First-principles data

- bare TiN(100), reaction [C2H5S2]* + MoCl5 → Cl* + [C2H5S2]MoCl4* at a full inhibitor layer of 1,2-ethanedithiol (bound by ethanedithiol → C2H5S2* + ½ H2; 3.4 per nm²), 1.78 nm² cell, gas at 10 Pa: transition-state theory on rev-vdW-DF2//r2SCAN+rVV10 (remark: not checked against measurements; its electronic state is in doubt; the adsorbed precursor is ionized, so this holds only at about one per cell; the reference layer relaxed to a lower form; with estimated vibrations) log10(k/s⁻¹) from the adsorbed state at 400 °C 5.0
- bare (111) face of copper, tricarbonyl(1,3-cyclohexadiene)ruthenium adsorbed on a full inhibitor layer of acetic acid (bound by AcOH → C2H3O2* + ½ H2; 6.7 per nm²), less one molecule per cell,, 1.48 nm² periodic slab model: transition-state theory on r2SCAN+rVV10 (remark: not checked against measurements; with estimated vibrations) molecular desorption activation energy from the local Arrhenius slope at 250 °C 0.57 eV, log10(A_des / s⁻¹) for molecular desorption at 250 °C 18.1, lg(k_des/s⁻¹), molecular desorption, T = 150 °C 11.3, lg(k_des/s⁻¹), molecular desorption, T = 250 °C 12.6